DFT results

MgS2 (Pnnm) / r2SCAN meta-GGA / cell volume per atom: 19.5 Å³/atom
spinel MgGa2O4 (Fd-3m) / a calculation of effective masses (r2SCAN on HSE06's structure, without spin-orbit coupling) / mh* along the lightest direction: 3.05 m₀ / largest principal effective mass of holes: 3.05 m₀ / energy separation between the highest and second-highest valence bands at the VBM k-point: 0.00 eV / closest approach in energy of the next band to the lowest conduction band in the vicinity of the CBM: 2.80 eV / smallest separation ΔE_min to the next band for near-edge hole states: 0.00 eV
Na3S12Sc7 (C2/m) / DD-RSH-CAM / calculated energy band gap: 2.89 eV
CrNaS4Sn (Pm) / r2SCAN meta-GGA / net magnetic moment μ: 0.00 Bohr magnetons per atom
PtBr2 (Pnnm) / r2SCAN meta-GGA / Br EFG Vzz: -45.20 10²¹ V/m² / ηQ(Br): 0.31 / nuclear quadrupole resonance frequency of ⁷⁹Br: 171.4 MHz / ⁷⁹Br quadrupolar coupling constant CQ: 337.4 MHz
NiTe2Zr6 (P-62m) / r2SCAN meta-GGA / cell volume per atom: 21.3 Å³/atom
Pt7Ga (Fm-3m) / isotropic Eliashberg theory in r2SCAN / superconducting critical temperature Tc (isotropic Migdal–Eliashberg, r2SCAN): 1.5 K
AsPPdSr (Amm2) / r2SCAN+rVV10 / decomposition energy (negative if stable): 14 meV per atom / density of states at the Fermi energy: 0.16 per eV per atom
B2CZr2 (R-3m) / r2SCAN meta-GGA / net magnetic moment μ: 0.00 Bohr magnetons per atom
AgTa4S8 (Pm) / r2SCAN+rVV10 / mass per unit volume: 7.11 g/cc / decomposition energy (negative if stable): 7 meV per atom / cohesive energy (E_coh): 5.83 eV per atom / density of states at the Fermi energy: 0.37 per eV per atom
CrSeI (F-43m) / r2SCAN meta-GGA / largest principal effective mass of holes: 3.61 m₀ / energy separation between the highest and second-highest valence bands at the VBM k-point: 0.00 eV / closest approach in energy of the next band to the lowest conduction band in the vicinity of the CBM: 0.31 eV / smallest separation ΔE_min to the next band for near-edge hole states: 0.00 eV
Br4Rb2Sn (Cmce) / r2SCAN+rVV10 / net magnetic moment μ: 0.00 Bohr magnetons per atom